Simulation summary

DFT (LDA) predicts that Y2TaNbO8 (yttrium tantalum niobium oxide) [P1] (remark: doubtful: it includes the strain energy of another functional's geometry) has an excess enthalpy over a mechanical mixture of P21 YNbO4 and P21 YTaO4 of 0.117 meV/atom.
DFT-PBE gives the (0001) surface of D019 MgCd3 [P63/mmc] (7.5 Å film) a theoretical Eg of 0.00 eV. In the lab, bulk MgCd3 (DO_19, P63/mmc) shows a band gap of 0 eV (a metal, no gap).
MACE-MPA-0 (machine-learned potential) gives a (110) slab of WMoN (tungsten molybdenum nitride) [I4_1md] (7.5-Å-thick slab) a surface energy σ of 2.29 J m⁻².
DFT-PBE predicts that a (110) slab of alpha-moly disilicide (11.4-Å-thick slab) has an average nearest-neighbor distance ⟨dNN⟩ of 2.560 Å, a vertical distance between the film's topmost and bottommost nuclei of 9.096 Å and a closest atom–atom distance of 2.523 Å.
DFT-PBEsol gives the (11-20) surface of PbSiGe2 [R3m] (4.2 Å film) a conduction band minimum below the vacuum level of 4.42 eV.
PET-OMAD-S (machine-learned potential) gives a neutral Mo vacancy (VMo) in ordered W0.25Mo0.75 [R-3m] (supercell size: 32 atoms, chemical potential limit: W-rich) a formation energy E_f of 3.15 eV.
r²SCAN+rVV10 gives a (100) slab of bismite (bismuth trioxide) (10.8-Å-thick slab) an ionization potential (IP) of 4.68 eV.
DFT-HSE06 predicts that a sheet of Ga6Te4SeS has a theoretical Eg of 2.42 eV.
DFT-PBEsol predicts that a (110) slab of HfW2CrN2 (hafnium tungsten chromium nitride) [P4mm] (6.4-Å-thick slab) (remark: doubtful) has a theoretical Eg of 0.00 eV.
DFT-PBE gives SnHfZr2Pb4O12 [I4mm] a ΔEf of -2.24 eV atom⁻¹.
DFT-PBEsol gives a (10-11) slab of GeSb2Se2Te2 [R-3m] (3.5-Å-thick slab) an electron work function of 4.79 eV.
DFT-PBE gives Se-site P (PSe) (site 3 of 3) in CuFe5Se6 (copper iron selenide) [P-3m1] (16.7% P doping) an electronic density of states near the Fermi level (within about 0.4 eV) of 0.832 states/eV per atom, a spin polarization near EF of -12.44 %, a M_tot per cell of 2.614 Bohr magnetons and a maximum site-projected spin moment of 1.232 Bohr magnetons.
PBE0@PBE predicts that α-lead monoxide [P4/nmm] has a theoretical Eg of 2.70 eV. In experiments on it, the band gap is 1.92 eV (α-PbO litharge, tetragonal).
PET-OMat-S+D3(BJ) (machine-learned potential) gives Pb-site Al (AlPb) in Pb2HfTiO6 (lead hafnium titanium oxide) [P4mm] (1 in every 8 substituted) a substitution energy of -1.38 eV.
BLYP predicts that a (0001) slab of hexagonal yttrium(III) oxide [P-3m1] (11.6-Å-thick slab) has a conduction band minimum below the vacuum level of 1.91 eV. As measured, Y2O3 (Ia-3) has an electron affinity of 1.84 eV.
HSE06@PBE predicts that the (100) surface of SrCa2F6 [I4/mmm] (3.9 Å film) has an ionization potential (IP) of 9.00 eV.